MACE-MPA-0 (machine-learned potential) predicts that LiI [Fm$\bar{3}$m] (uniaxial strain ε = -1% along [001]) has a strain energy E$_s$ of 0.202 meV/atom and a tension-positive uniaxial stress of -0.237 GPa.